Simulation summary

Q: What does DFT (r2SCAN) give for the (001) Ba2GeAs2 surface in No. 14?
A: The γ_surf is 0.5 J/m².

Q: What does DFT (r2SCAN) give for Ca7Ge6 (calcium germanide) in No. 62?
A: The shear modulus is 32 GPa and the Young's modulus E is 77 GPa.

Task: estimate the DFT (r2SCAN) result for Pd6Se (palladium selenide) in No. 62.
Answer: volume per atom 16 Å³ per atom

Q: What does DFT (r2SCAN) give for the (001) surface of CaZnO2 in Pnma?
A: The γ_surf is 1.4 J/m².

Task: estimate the r²SCAN, against HSE06's band edges result for the Mg interstitial (Mg_i) in orthorhombic GeS2 in No. 43 (remark: relaxed again to a c axis 8% longer than its try's).
Answer: donor ionisation energy (E_C − E_D) 1.77 eV and distance of the deepest charge transition level from the closer band edge 1.77 eV

Q: What does DFT (r2SCAN) give for Ni2Si (nickel silicide) in No. 62?
A: The bulk modulus B is 218 GPa.
In experiments on it, the bulk modulus is 147 GPa (Pbnm, third-order Birch-Murnaghan fit to 75 GPa, X-ray diffraction).

Q: What does DFT (r2SCAN) give for La12Ni6O25 (lanthanum nickel oxide) in No. 21?
A: The bulk modulus B is 150 GPa.

Task: estimate the DFT (r2SCAN) result for La5Si3O13 in No. 176.
Answer: mass density 5.47 g/cm3, energy relative to the most stable decomposition products 49 meV/atom and E_coh per atom 6.86 eV per atom

Q: What does DFT-PBEsol give for a dilute Co impurity in IrB2 (iridium boride) in No. 59?
A: The cobalt heat of solution is -0.70 eV, the solution energy of Co at the solubility limit is 0.26 eV and the Co-induced volume change per dopant atom is -4.9 Å3.

Q: What does DD-RSH-CAM give for Sr3Al2O6 in I4/mmm?
A: The theoretical E_g (DD-RSH-CAM) is 5.33 eV.
When Sr3Al2O6 (Pa-3) is measured, the band gap is 6.3 eV.

Task: estimate the DFT (r2SCAN) result for the (221) L12 Ni3Ge surface in No. 221.
Answer: γ_surf 2.0 J/m²

Task: estimate the DFT (r2SCAN) result for GaSiTe in No. 166.
Answer: volume per atom 28 Å³ per atom